DFT results

rev-vdW-DF2//r2SCAN+rVV10 run on Ge(111) whose top-layer Ge atoms each carry one Br, etch step (*Ge)3GeBr + H2O(g) → (*Ge)2GeBr(OH) + *GeH (H2O breaking the Ge-Ge back bond), 1.25 nm² cell (remark: not checked against measurements) finished: initial-state adsorption energy E_ads (negative values indicate binding) = -0.13 eV, product energy with respect to the separated reactants = 1.34 eV
HSE06-D3(BJ)//r2SCAN+rVV10 with a ωB97M-V cluster correction run on α-cristobalite SiO2(101) with 4.9 single silanols per nm², reaction O-H* + SnEt4 → O-SnEt3* + C2H6 (first ligand exchange), 1.63 nm² cell (remark: not checked against measurements) finished: initial-state adsorption energy ΔE_ads (negative if energetically favourable) = -0.75 eV, energy of the separated products relative to the separated reactants = -1.50 eV, E(adsorbed products before desorption) − E(separated reactants) = -1.82 eV, desorption energy of the gas-phase product = 0.32 eV